Calculated properties

Fe₄ZnGaC₂ (space group #187) by r2SCAN => D(E_F) 0.16 per eV per atom